First-principles data

Crystal & System & Theory & Remark & Result \\
\hline
cubic SrTiO3 (Pm-3m) with Cl/(Cl+O) = 2.08% (1.0×10²¹ cm⁻³) & regularly spaced neutral dopants, constrained to the pristine r2SCAN cell & r²SCAN & not checked against measurements; forms that distort the whole host were lower & spin-orbit correction to the Fermi energy measured from the conduction band minimum of the undoped host with rigid bands at the same electron density 0.010 eV \\
3C-SiC (space group F-43m) with 1.56% of the Si atoms replaced by Be (7.6×10²⁰ cm⁻³) & ordered array of charge-neutral dopants, undoped r2SCAN cell parameters, dopant point group 3m & r²SCAN & not checked against measurements; another form is close in energy, and other methods may prefer it & change in Fermi level penetration into the valence band caused by the spin–orbit interaction (undoped host, rigid-band model, matched hole concentration) 0.005 eV \\
Hg-doped GaAs (F-43m, 3.4×10²⁰ cm⁻³, 1.56% of Ga sites substituted) & regularly spaced neutral dopants, constrained to the pristine r2SCAN cell & r²SCAN & not checked against measurements & change in Fermi level penetration into the valence band caused by the spin–orbit interaction (undoped host, rigid-band model, matched hole concentration) 0.086 eV \\
InN (P63mc) with O on 1.39% of the N sites (4.5×10²⁰ cm⁻³) & periodic array of neutral dopants, at the undoped r2SCAN lattice & r²SCAN & not checked against measurements & spin-orbit correction to the Fermi energy measured from the conduction band minimum of the undoped host with rigid bands at the same electron density -0.003 eV \\
Mg-doped InSb (F-43m, 2.3×10²⁰ cm⁻³, 1.56% of In sites substituted) & periodic dopants (q = 0), undoped r2SCAN+rVV10 cell & r²SCAN & not checked against measurements & change in Fermi level penetration into the valence band caused by the spin–orbit interaction (undoped host, rigid-band model, matched hole concentration) 0.124 eV \\
InSb (F-43m) with Cd on 1.56% of the In sites (2.3×10²⁰ cm⁻³) & periodic array of neutral dopants, at the undoped r2SCAN+rVV10 lattice & r²SCAN & not checked against measurements & change in Fermi level penetration into the valence band caused by the spin–orbit interaction (undoped host, rigid-band model, matched hole concentration) 0.124 eV \\